DD-r2SCAN predicts that a Pt<sub>i</sub> center in sapphire (Al<sub>2</sub>O<sub>3</sub>) (net magnetization 0 μB (q = 0), 1 μB (q = -1), metastable geometry for q = 0) (remark: one charge is never the lowest (negative U)) has a configuration coordinate displacement ΔQ for the 0/-1 transition of 7.99 amu^½ Å and a peak atomic displacement for the 0/-1 charge-state pair of 0.65 Å.

HISS gives Be on Zr's site in monoclinic ZrO2 (P21/c) (net spin 0 μB at charge 0 and 1 μB at charge -1, in a metastable form at charge 0) (remark: it has rearranged away from the named sites; the same atoms are lower as another defect; one charge is never the lowest (negative U)) a configuration coordinate displacement ΔQ for the 0/-1 transition of 4.27 amu^½ Å and a peak atomic displacement for the 0/-1 charge-state pair of 0.50 Å.

HSE06 predicts that Ga_Si defect near the interface between amorphous SiO<sub>2</sub> and the amorphous InGaZnO<sub>4</sub> beneath it (site in the amorphous SiO<sub>2</sub> film, 1.3 Å off interface 1, CN = 4 (O)) (remark: one site in one model; a metastable level; involves a charge at which the stack's own anions bond to each other; this method missed its lab check; includes rebonding) has a configuration coordinate displacement ΔQ for the +1/0 transition of 9.8 amu^½ Å.

HISS gives a Re<sub>In</sub> center in c-In<sub>2</sub>O<sub>3</sub> (6-fold O-coordinated In site, mean distance 2.19 Å, total magnetic moment 0 μB for q = +4 and 1 μB for q = +3) a configuration coordinate displacement ΔQ for the +4/+3 transition of 1.83 amu^½ Å and a peak atomic displacement for the +4/+3 charge-state pair of 0.10 Å.

DD-r2SCAN gives a Cu<sub>Ga</sub> center in GaP (net spin moment: 2 μB for charge 0, 1 μB for charge -1) a configuration coordinate displacement ΔQ for the 0/-1 transition of 1.50 amu^½ Å and a peak atomic displacement for the 0/-1 charge-state pair of 0.07 Å.

HISS gives the V<sub>Ga</sub>–Ca<sub>Ga</sub> pair in monoclinic Ga<sub>2</sub>O<sub>3</sub> (4-fold O-coordinated Ga site (mean distance 1.84 Å) and 4-fold O-coordinated Ga site (mean distance 1.84 Å), total magnetic moment 3 μB for q = +3 and 4 μB for q = +2) (remark: it has rearranged away from the named sites; the same atoms are lower as another defect; the spin is unsure; one charge is never the lowest (negative U)) a configuration coordinate displacement ΔQ for the +3/+2 transition of 4.58 amu^½ Å and a peak atomic displacement for the +3/+2 charge-state pair of 0.71 Å.

HSE06 gives a C<sub>Al</sub> center in AlN (net magnetization 1 μB (q = -2), 0 μB (q = -3), metastable geometry for q = -2) (remark: one charge is never the lowest (negative U)) a configuration coordinate displacement ΔQ for the -2/-3 transition of 1.44 amu^½ Å and a peak atomic displacement for the -2/-3 charge-state pair of 0.15 Å.

DD-r2SCAN gives the V<sub>C</sub>–B<sub>C</sub> pair in C (No. 227) (net spin moment: 0 μB for charge +1, 1 μB for charge 0) a configuration coordinate displacement ΔQ for the +1/0 transition of 0.33 amu^½ Å and a peak atomic displacement for the +1/0 charge-state pair of 0.04 Å.

HSE06 gives an Ag<sub>Sn</sub> center in rutile SnO<sub>2</sub> (No. 136) (net spin moment: 1 μB for charge 0, 2 μB for charge -1) a configuration coordinate displacement ΔQ for the 0/-1 transition of 1.52 amu^½ Å and a peak atomic displacement for the 0/-1 charge-state pair of 0.12 Å.

HSE06 gives V_C near the polar-face nitrided SiO<sub>2</sub>–4H-SiC interface (3.8 Å into the 4H-SiC from interface 1, the Si face, (0001), of 4H-SiC against nitrided SiO2, at a site bonded to 4 Si) (remark: one site in one model; this method missed its lab check; includes rebonding) a configuration coordinate displacement ΔQ for the 0/-2 transition of 6.9 amu^½ Å.

HISS gives the H<sub>i</sub>–V<sub>Si</sub> pair in beta-Si<sub>3</sub>N<sub>4</sub> (net magnetization 0 μB (q = -1), 1 μB (q = -2), metastable geometry for q = -1) (remark: one charge is never the lowest (negative U)) a configuration coordinate displacement ΔQ for the -1/-2 transition of 1.24 amu^½ Å and a peak atomic displacement for the -1/-2 charge-state pair of 0.25 Å.

HISS gives a V<sub>Ge</sub> center in α-quartz GeO<sub>2</sub> (No. 152) (net magnetization 0 μB (q = -2), 1 μB (q = -3), metastable geometry for q = -2) (remark: one charge is never the lowest (negative U); an unsure charge correction) a configuration coordinate displacement ΔQ for the -2/-3 transition of 20.24 amu^½ Å and a peak atomic displacement for the -2/-3 charge-state pair of 1.68 Å.

HISS gives the V<sub>In</sub>–Mg<sub>Zn</sub> pair in InGaZnO<sub>4</sub> (No. 10) (with an ordered cation distribution, In sublattice site surrounded by 6 O at 2.19 Å on average, net spin moment 1 μB when the charge is -2 and 0 μB when it is -3) (remark: the same atoms are lower as another defect; the pair isn't bound at some charges) a configuration coordinate displacement ΔQ for the -2/-3 transition of 3.06 amu^½ Å and a peak atomic displacement for the -2/-3 charge-state pair of 0.17 Å.

HSE06 gives V_O defect in the interface region of HfSiO<sub>4</sub> on Si(001) (interface 2: lower (001) Si face in contact with HfSiO<sub>4</sub>, site 0.7 Å inside a-HfSiO<sub>4</sub>, coordinated by 2 Hf + 1 Si) (remark: one site in one model; one charge is only metastable; this method missed its lab check; includes rebonding) a configuration coordinate displacement ΔQ for the +1/0 transition of 11.8 amu^½ Å.

r²SCAN gives the Pt<sub>Si</sub>–Ge<sub>Si</sub> pair in Si (net spin moment: 1 μB for charge +1, 0 μB for charge 0) (remark: the spin is unsure; the pair isn't bound at some charges) a configuration coordinate displacement ΔQ for the +1/0 transition of 2.91 amu^½ Å and a peak atomic displacement for the +1/0 charge-state pair of 0.19 Å.

r²SCAN predicts that N on O's site in hexagonal La2O3 (P-3m1) (net spin 0 μB at charge +7 and 1 μB at charge +6, in a metastable form at charge +7) (remark: it has rearranged away from the named sites; one charge is never the lowest (negative U); an unsure charge correction; one charge would lose its carrier to a band) has a configuration coordinate displacement ΔQ for the +7/+6 transition of 3.00 amu^½ Å and a peak atomic displacement for the +7/+6 charge-state pair of 0.20 Å.

HSE06 predicts that vacant O site near the boundary between HfO<sub>2</sub> and GaAs(110) (2.0 Å into amorphous HfO<sub>2</sub> from interface 1, the upper GaAs(110) face against HfO<sub>2</sub>, site bonded to 3 Hf) (remark: one site in one model; the glass itself may hold the carrier; this method missed its lab check; includes rebonding) has a configuration coordinate displacement ΔQ for the 0/-2 transition of 14.9 amu^½ Å.

HSE06+D3(BJ) gives an extra hydrogen atom in an interstitial position near the boundary between SiO<sub>2</sub> (amorphous) and MoS<sub>2</sub> (monolayer) (within amorphous SiO<sub>2</sub>, 5.1 Å off interface 2, attached to 1 O in charge state q = +1, to 1 Si in charge state q = -1) (remark: one site in one model; a metastable level; its depth differs with its charge; this method missed its lab check; includes rebonding) a configuration coordinate displacement ΔQ for the 0/-1 transition of 10.6 amu^½ Å.

HISS gives Ni on Hf's site in HfSiO4 (I41/amd) (net spin 3 μB at charge -1 and 2 μB at charge -2) a configuration coordinate displacement ΔQ for the -1/-2 transition of 1.52 amu^½ Å and a peak atomic displacement for the -1/-2 charge-state pair of 0.11 Å.

HSE06 gives an As vacancy near the interface of HfO2 on In-terminated InAs(001) (1.9 Å into the InAs from interface 1, the upper cation-terminated (001) face of InAs against HfO2, at a site bonded to 4 In) (remark: one site in one model; one charge is only metastable; includes a wider rearrangement of the stack; not converged with the cell's size; this method missed its lab check; includes rebonding) a configuration coordinate displacement ΔQ for the -1/-3 transition of 16.8 amu^½ Å.

HSE06 gives a Sb<sub>Zn</sub> center in ZnO (net spin moment: 1 μB for charge +2, 0 μB for charge +1) (remark: one charge is never the lowest (negative U)) a configuration coordinate displacement ΔQ for the +2/+1 transition of 4.43 amu^½ Å and a peak atomic displacement for the +2/+1 charge-state pair of 0.28 Å.

HISS gives a Cu<sub>Ti</sub> center in rutile TiO<sub>2</sub> (No. 136) (net spin moment: 3 μB for charge 0, 2 μB for charge -1) (remark: the same atoms are lower as another defect; depends on the cell's size) a configuration coordinate displacement ΔQ for the 0/-1 transition of 3.12 amu^½ Å and a peak atomic displacement for the 0/-1 charge-state pair of 0.24 Å.

HSE06 gives substitutional Ga on the As site near the interface of Al<sub>2</sub>O<sub>3</sub> on cation-terminated In<sub>0.5</sub>Ga<sub>0.5</sub>As(001) (2.6 Å deep in In<sub>0.5</sub>Ga<sub>0.5</sub>As, measured from interface 1 (upper cation-terminated (001) face of In<sub>0.5</sub>Ga<sub>0.5</sub>As against Al<sub>2</sub>O<sub>3</sub>), 2 Ga + 2 In neighbours) (remark: one site in one model; one charge is only metastable; includes a wider rearrangement of the stack; not converged with the cell's size; this method missed its lab check; includes rebonding) a configuration coordinate displacement ΔQ for the 0/-2 transition of 14.1 amu^½ Å.

HSE06+D3(BJ) predicts that an extra hydrogen atom in an interstitial position near the boundary between HfO<sub>2</sub> (amorphous) and MoS<sub>2</sub> (monolayer) (0.4 Å from interface 2 on the monolayer MoS<sub>2</sub> side, q = +1: bonded to 1 O, q = -1: bonded to 1 S) (remark: one site in one model; one charge is only metastable; this method missed its lab check; includes rebonding) has a configuration coordinate displacement ΔQ for the +1/-1 transition of 8.4 amu^½ Å.